{"formula": "orthorhombic Ta5Ag", "sg": "Cmmm, orthorhombic", "xc": "r2SCAN meta-GGA", "crystallographic density Dx [g/cm^3]": 15.58, "ΔE vs. competing phases [meV atom⁻¹]": 130, "cohesion energy [eV atom⁻¹]": 6.99, "total DOS at the Fermi energy [per eV per atom]": 0.81}
{"formula": "Ba2Sn", "sg": "Pnma", "xc": "r2SCAN+rVV10", "crystallographic density Dx [g/cm^3]": 5.02, "ΔE vs. competing phases [meV atom⁻¹]": -63, "cohesion energy [eV atom⁻¹]": 3.41}
{"formula": "hexagonal Cd2Ti4N3", "sg": "P63mc, hexagonal", "xc": "r2SCAN meta-GGA", "crystallographic density Dx [g/cm^3]": 6.65, "ΔE vs. competing phases [meV atom⁻¹]": 13, "cohesion energy [eV atom⁻¹]": 5.28, "total DOS at the Fermi energy [per eV per atom]": 0.50}
{"formula": "tetragonal W2Co", "sg": "P42/mnm, tetragonal", "xc": "r2SCAN meta-GGA", "crystallographic density Dx [g/cm^3]": 16.73, "ΔE vs. competing phases [meV atom⁻¹]": 136, "cohesion energy [eV atom⁻¹]": 6.75, "total DOS at the Fermi energy [per eV per atom]": 0.69}
{"formula": "rhombohedral SnNbS2", "sg": "R-3m, rhombohedral", "xc": "r2SCAN+rVV10", "crystallographic density Dx [g/cm^3]": 5.44, "ΔE vs. competing phases [meV atom⁻¹]": 124, "cohesion energy [eV atom⁻¹]": 4.99, "total DOS at the Fermi energy [per eV per atom]": 0.41, "measured": "SnNbS2 (P63/mmc): density = 5.51 g/cm³ (X-ray density, X-ray powder diffraction)"}
{"formula": "rhombohedral Ge23MoN32", "sg": "R-3m, rhombohedral", "xc": "r2SCANh", "crystallographic density Dx [g/cm^3]": 6.64}
{"formula": "scheelite-type hafnium germanate", "xc": "r2SCAN meta-GGA", "crystallographic density Dx [g/cm^3]": 8.44, "ΔE vs. competing phases [meV atom⁻¹]": -18, "cohesion energy [eV atom⁻¹]": 6.43}
{"formula": "triclinic Ge16HF31", "sg": "P1, triclinic", "xc": "r2SCAN+D4", "crystallographic density Dx [g/cm^3]": 3.90, "ΔE vs. competing phases [meV atom⁻¹]": 28}
{"formula": "monoclinic arsenious oxide", "sg": "Cc, monoclinic", "xc": "r2SCAN meta-GGA", "crystallographic density Dx [g/cm^3]": 3.86, "ΔE vs. competing phases [meV atom⁻¹]": -113, "cohesion energy [eV atom⁻¹]": 4.11, "measured": "As2O3 (amorphous): density = 3.7 g/cm³ (vitreous); As2O3 (arsenolite, Fd-3m): cohesive energy = 4.1007 eV per atom (0 K)"}
{"formula": "monoclinic CaBiO(CO3)F", "sg": "C2/m, monoclinic", "xc": "r2SCAN meta-GGA", "crystallographic density Dx [g/cm^3]": 5.63, "ΔE vs. competing phases [meV atom⁻¹]": 42, "cohesion energy [eV atom⁻¹]": 5.25, "measured": "CaBiO(CO3)F (kettnerite, P4/nmm): density = 5.8 g/cm³ (specific gravity)"}
{"formula": "trigonal MgSi4C4O", "sg": "P3m1, trigonal", "xc": "r2SCAN+rVV10", "crystallographic density Dx [g/cm^3]": 3.28, "ΔE vs. competing phases [meV atom⁻¹]": 27, "cohesion energy [eV atom⁻¹]": 6.31}
{"formula": "tetragonal Lu5Pd4Pt5ZnSn4", "sg": "I-4, tetragonal", "xc": "r2SCAN meta-GGA", "crystallographic density Dx [g/cm^3]": 12.96, "ΔE vs. competing phases [meV atom⁻¹]": 44, "cohesion energy [eV atom⁻¹]": 5.20, "total DOS at the Fermi energy [per eV per atom]": 0.42}
{"formula": "hexagonal GaSbSiSe2", "sg": "P63mc, hexagonal", "xc": "r2SCAN+rVV10", "crystallographic density Dx [g/cm^3]": 4.55, "ΔE vs. competing phases [meV atom⁻¹]": 97, "cohesion energy [eV atom⁻¹]": 3.54}
{"formula": "barium tetragermanate-type BaSi4O9", "sg": "P321, trigonal", "xc": "r2SCAN meta-GGA", "crystallographic density Dx [g/cm^3]": 3.98, "ΔE vs. competing phases [meV atom⁻¹]": 30, "cohesion energy [eV atom⁻¹]": 6.36}
{"formula": "orthorhombic Co16Al14SiB", "sg": "Amm2, orthorhombic", "xc": "r2SCAN meta-GGA", "crystallographic density Dx [g/cm^3]": 6.38, "ΔE vs. competing phases [meV atom⁻¹]": 50, "cohesion energy [eV atom⁻¹]": 4.75, "total DOS at the Fermi energy [per eV per atom]": 0.26}
{"formula": "Magnéli phase Ti9O17", "xc": "r2SCAN+U", "crystallographic density Dx [g/cm^3]": 4.23, "ΔE vs. competing phases [meV atom⁻¹]": 5}
{"formula": "triclinic Rb8Mo3O12(AsO4)", "sg": "P-1, triclinic", "xc": "r2SCAN+U", "crystallographic density Dx [g/cm^3]": 3.81, "ΔE vs. competing phases [meV atom⁻¹]": 34}
{"formula": "orthorhombic stannic sulfide", "sg": "Pnma, orthorhombic", "xc": "r2SCAN+rVV10", "crystallographic density Dx [g/cm^3]": 4.42, "ΔE vs. competing phases [meV atom⁻¹]": 24, "cohesion energy [eV atom⁻¹]": 3.70, "measured": "SnS2 (P-3m1): cohesive energy = 3.49 eV per atom (heats of formation); SnS2 (α): density = 4.5 g/cm³"}
{"formula": "orthorhombic PtAg2", "sg": "Immm, orthorhombic", "xc": "r2SCAN meta-GGA", "crystallographic density Dx [g/cm^3]": 13.81, "ΔE vs. competing phases [meV atom⁻¹]": 45, "cohesion energy [eV atom⁻¹]": 3.82, "total DOS at the Fermi energy [per eV per atom]": 0.28}
{"formula": "rhombohedral InHf3S6", "sg": "R-3m, rhombohedral", "xc": "r2SCAN+rVV10", "crystallographic density Dx [g/cm^3]": 6.06, "ΔE vs. competing phases [meV atom⁻¹]": 21, "cohesion energy [eV atom⁻¹]": 5.72, "total DOS at the Fermi energy [per eV per atom]": 0.27}
{"formula": "Ta3C2", "sg": "R-3", "xc": "r2SCAN meta-GGA", "crystallographic density Dx [g/cm^3]": 14.75, "ΔE vs. competing phases [meV atom⁻¹]": 89, "cohesion energy [eV atom⁻¹]": 8.40, "total DOS at the Fermi energy [per eV per atom]": 0.39}
{"formula": "hexagonal WMo3N4", "sg": "P63mc, hexagonal", "case": "NSP calculation", "xc": "r2SCAN meta-GGA", "crystallographic density Dx [g/cm^3]": 10.89, "cohesion energy [eV atom⁻¹]": 5.96, "total DOS at the Fermi energy [per eV per atom]": 0.313}
{"formula": "cubic Sc4NiPd3", "sg": "Im-3m, cubic", "xc": "r2SCAN meta-GGA", "crystallographic density Dx [g/cm^3]": 6.67, "ΔE vs. competing phases [meV atom⁻¹]": 14, "cohesion energy [eV atom⁻¹]": 4.92, "total DOS at the Fermi energy [per eV per atom]": 0.61}
{"formula": "cubic Ta2WAu", "sg": "Fm-3m, cubic", "xc": "r2SCAN meta-GGA", "crystallographic density Dx [g/cm^3]": 17.88, "ΔE vs. competing phases [meV atom⁻¹]": 249, "cohesion energy [eV atom⁻¹]": 6.73, "total DOS at the Fermi energy [per eV per atom]": 0.57}